Computed values

Within DFT-r2SCAN, La$_{3}$YIn [Cmcm] is found to have a reflectivity (450 nm) of 63 %, a reflectivity (550 nm) of 66 %, a reflectivity (633 nm) of 66 % and a reflectivity (650 nm) of 66 %.

Sc$_{2}$NiAg [P4/mmm] was studied in DFT-r2SCAN, where its reflectivity (450 nm) equals 36 %, its reflectivity (550 nm) equals 34 %, its reflectivity (633 nm) equals 41 % and its reflectivity (650 nm) equals 44 %.

Within DFT-r2SCAN, Sr$_{2}$IrGa$_{6}$ [P-3m1] is found to have a reflectivity (450 nm) of 51 %, a reflectivity (550 nm) of 64 %, a reflectivity (633 nm) of 66 % and a reflectivity (650 nm) of 67 %.

Within DFT-r2SCAN, Ni$_{2}$PtGe [P4/mmm] is found to have a reflectivity (450 nm) of 61 %, a reflectivity (550 nm) of 67 %, a reflectivity (633 nm) of 68 % and a reflectivity (650 nm) of 69 %.

Within DFT-r2SCAN, LaRh$_{6}$Ge$_{3}$As [P-6m2] is found to have a reflectivity (450 nm) of 52 %, a reflectivity (550 nm) of 50 %, a reflectivity (633 nm) of 54 % and a reflectivity (650 nm) of 54 %.

Within DFT-r2SCAN, BaNi$_{2}$InSn [P4/nmm] is found to have a reflectivity (450 nm) of 40 %, a reflectivity (550 nm) of 53 %, a reflectivity (633 nm) of 59 % and a reflectivity (650 nm) of 60 %.

Within DFT-r2SCAN, RuGe [Pm-3m] is found to have a reflectivity (450 nm) of 56 %, a reflectivity (550 nm) of 46 %, a reflectivity (633 nm) of 44 % and a reflectivity (650 nm) of 44 %.

Within DFT-r2SCAN, YIr2Al5 [Immm] is found to have a reflectivity (450 nm) of 57 %, a reflectivity (550 nm) of 58 %, a reflectivity (633 nm) of 58 % and a reflectivity (650 nm) of 58 %.

MoCo2Pt [I-4m2] was studied in DFT-r2SCAN, where its reflectivity (450 nm) equals 65 %, its reflectivity (550 nm) equals 62 %, its reflectivity (633 nm) equals 59 % and its reflectivity (650 nm) equals 59 %.

Within DFT-r2SCAN, V$_{5}$Cr$_{4}$Co [P4/mmm] is found to have a reflectivity (450 nm) of 59 %, a reflectivity (550 nm) of 57 %, a reflectivity (633 nm) of 55 % and a reflectivity (650 nm) of 54 %.

Hf6InGa [P4/mmm] was studied in DFT-r2SCAN, where its reflectivity (450 nm) equals 54 %, its reflectivity (550 nm) equals 58 %, its reflectivity (633 nm) equals 65 % and its reflectivity (650 nm) equals 64 %.

Within DFT-r2SCAN, YPd4Sn6 [I-42m] is found to have a reflectivity (450 nm) of 58 %, a reflectivity (550 nm) of 56 %, a reflectivity (633 nm) of 54 % and a reflectivity (650 nm) of 54 %.

Ni$_{4}$CuSb [C2/m] was studied in DFT-r2SCAN, where its reflectivity (450 nm) equals 50 %, its reflectivity (550 nm) equals 52 %, its reflectivity (633 nm) equals 56 % and its reflectivity (650 nm) equals 58 %.

ZrZn4 [Imma] was studied in DFT-r2SCAN, where its reflectivity (450 nm) equals 45 %, its reflectivity (550 nm) equals 55 %, its reflectivity (633 nm) equals 56 % and its reflectivity (650 nm) equals 56 %.

Within DFT-r2SCAN, Hf$_{3}$N [R-3c] is found to have a reflectivity (450 nm) of 48 %, a reflectivity (550 nm) of 47 %, a reflectivity (633 nm) of 48 % and a reflectivity (650 nm) of 48 %.

Within DFT-r2SCAN, NiCuGaAl [F-43m] is found to have a reflectivity (450 nm) of 61 %, a reflectivity (550 nm) of 59 %, a reflectivity (633 nm) of 56 % and a reflectivity (650 nm) of 55 %.